r²SCAN+U run on NiGe(BO3)2 (space group #148) finished: rms displacement at 298 K (O, c) = 0.074 Å, rms displacement at 298 K (O, perpendicular to c) = 0.060 Å
r²SCAN run on Cu2Ga2Se3S (space group C2) finished: largest longitudinal e = 0.07 C/m², largest longitudinal d = 0.6 pC/N, largest shear d = 0.8 pC/N, size of hydrostatic d = 0.8 pC/N, largest longitudinal g = 5.6 mV m/N, largest thickness coupling k2 = 0.0 %